First-principles data

r2SCAN+rVV10 run on Mg11Bi8 (P-3m1) finished: magnetic moment = 0.00 μ_B/atom
r2SCAN meta-GGA run on FLiOV (No. 123) finished: magnetic moment = 0.00 μ_B/atom